monoclinic ZrO2 [P21/c], Os on Zr's site, charge -1, spin 1/2, about C1 symmetry, nucleus: Zr with 7 O at 2.04 to 2.29 Å, 3.34 Å from the atom with the most spin | PBEsol on HSE06 geometries (remark: not checked against measurements) | quadrupole coupling eQVzz/h of ⁹¹Zr: -25.7 MHz
HfZrO₄ [Pc, monoclinic], tantalum on the hafnium site complexed with the oxygen vacancy, polar orthorhombic phase, Hf and Zr in alternate (001) planes, charge -2, spin 1/2, on the O site with 1 Hf and 2 Zr at a mean 2.11 Å, about C1 symmetry, nucleus: Zr with 6 O at 2.03 to 2.31 Å, 3.06 Å from the atom with the most spin | r2SCAN on HSE06 geometries (remark: not checked against measurements) | quadrupole coupling eQVzz/h of ⁹¹Zr: 22.8 MHz